With PBE+D3(BJ), we obtain for orthorhombic MoWTa2S8 (Pmm2) (uniaxially strained by +2.4% along [100]) a lattice parameter a of 3.310 Å, a unit-cell edge length b of 11.94 Å, a c lattice constant of 5.573 Å, a theoretical density of 6.771 g cm⁻³, an avg. NN distance rNN of 2.424 Å and a shortest bond length from Ta to its first coordination sphere of 2.450 Å.

Calculations on rhombohedral lithium bismuthate (LiBiO3) (R-3c) with DFT (PBEsol) yield an atomic volume of 12 A^3/atom.